Q: What does derived from perturbation theory for the dielectric response (r²SCAN) give for Mo2O6·H2O (space group P2_1)?
A: The largest principal refractive index is 2.18 and the maximum principal value of the molybdenum Born effective charge tensor is 7.30 e.

Q: What does derived from perturbation theory for the dielectric response (r²SCAN) give for Cs2HfI6 (space group Fm-3m)?
A: The largest principal refractive index is 2.01 and the maximum principal value of the hafnium Born effective charge tensor is 4.66 e.

Q: What does derived from perturbation theory for the dielectric response (r²SCAN) give for InBiTe3 (space group R-3m)?
A: The largest principal refractive index is 4.63 and the average Born effective charge of In is 4.73 e.

Q: What does derived from perturbation theory for the dielectric response (r²SCAN) give for Pb2PoSe (space group R-3m)?
A: The largest principal refractive index is 5.00 and the average Born effective charge of Pb is 5.64 e.